When MgY3GaSi in I4/mmm is calculated with DFT (LDA) (remark: doubtful: it includes the strain energy of another functional's geometry), the mixing energy relative to MgY3Ga2 and MgY3Si2 in the P4/mmm structure is -0.093 meV/atom.
We ran DFT (PBEsol) on Mg2Y6GaSi3 in I4mm (remark: doubtful: the cell and its end members may not have kept one structure) and found that its mixing energy relative to MgY3Ga2 and MgY3Si2 in the P4/mmm structure is 1.432 meV/atom.